First-principles data

| Crystal | Space group | System | Theory | Result |
|---|---|---|---|---|
| LiTiO2 | P-1 | - | HSE06 hybrid DFT | computed smallest direct gap 1.65 eV |
| La3Au4Al4 | Immm | - | r2SCAN meta-GGA | N_5d(EF) of La in states/(eV·La atom) 0.99; N_4f(EF) of La in states/(eV·La atom) 0.11; N_5d(EF) of Au in states/(eV·Au atom) 0.096; N_3p(EF) of Al in states/(eV·Al atom) 0.61 |
| double perovskite NaLa2IrO6 | - | - | r2SCAN meta-GGA | effective mass of electrons 13.00 m0 |
| Sr3AuIn | C2/m | - | r2SCAN meta-GGA | interband imaginary permittivity ε″ at 3 eV 3.4; interband imaginary permittivity ε″ at 5 eV 3.6 |
| WMo2Te2Se4 | P3m1 | - | r2SCAN+rVV10 shifted to the HSE06 gap | computed E_onset − Eg 0.67 eV; lowest photon energy with direct absorption coefficient α_dir ≥ 10 μm⁻¹ 1.66 eV; α_dir(589 nm) 24 per μm; ideal PCE at 0.5 μm absorber thickness (direct transitions only) 15.8 % |
| Zr2ZnIn3 | Cmmm | - | r2SCAN meta-GGA | elastic stiffness constant C11 163 GPa; elastic stiffness constant C12 58.5 GPa; elastic stiffness constant C13 74.4 GPa; elastic stiffness constant C22 161 GPa; elastic stiffness constant C23 60.9 GPa; elastic stiffness constant C33 145 GPa |
| LaBiO3 | R-3 | - | r2SCAN meta-GGA | Bader partial charge averaged over La sites 2.13 e; Bader partial charge averaged over Bi sites 1.85 e; Bader partial charge averaged over O sites -1.32 e |
| Ta5W | Cmmm | - | r2SCAN meta-GGA | bulk modulus 217 GPa |
| Ag2PS3 | P21/c | - | r2SCAN meta-GGA | electron DOS mass mde 1.9 m0; Nc at 300 K 6.6e+19 per cm³; E_CB2 − E_CB1 0.00 eV; effective mass of holes 5.0 m0; valence band DOS mass 7.2 m0; Nv at 300 K 4.9e+20 per cm³ |
| YMg14Bi | Amm2 | - | r2SCAN meta-GGA | Bader partial charge averaged over Bi sites -2.34 e |
| HfTi2Mn | Immm | - | r2SCAN meta-GGA | Ti quadrupolar coupling magnitude 19.4 MHz; max. NQR freq. (Ti) 4.16 MHz; principal EFG component Vzz at the Mn site 3.82 ×10²¹ V/m²; Mn quadrupolar asymmetry parameter ηQ 0.29; Mn quadrupolar coupling magnitude 30.5 MHz; max. NQR freq. (Mn) 8.99 MHz |
| AmP2O7 | Pca21 | - | r2SCAN meta-GGA | mean Am Bader volume 16.4 Å3; mean P Bader volume 2.8 Å3; mean O Bader volume 18.0 Å3 |
| CaIrIn2Al2 | Pmma | 193Ir Mössbauer spectroscopy | r2SCAN meta-GGA | Ir Mössbauer isomer shift with respect to iridium metal 0.26 mm/s |
| RbNa5Be8O11 | P-1 | - | r2SCAN meta-GGA | effective mass of electrons 0.58 m0 |
| ScMg2ZrCu2Au2 | P-4m2 | - | r2SCAN meta-GGA | N_3d(EF) of Sc in states/(eV·Sc atom) 1.13; N_4d(EF) of Zr in states/(eV·Zr atom) 1.65; N_3d(EF) of Cu in states/(eV·Cu atom) 0.16; N_5d(EF) of Au in states/(eV·Au atom) 0.10 |
| NdRuAsO | P4/nmm | - | r2SCAN meta-GGA | interband imaginary permittivity ε″ at 0.5 eV 2.0; interband imaginary permittivity ε″ at 0.75 eV 4.5; interband imaginary permittivity ε″ at 1 eV 4.4; interband imaginary permittivity ε″ at 1.25 eV 4.6; interband imaginary permittivity ε″ at 1.5 eV 4.1; interband imaginary permittivity ε″ at 2 eV 16 |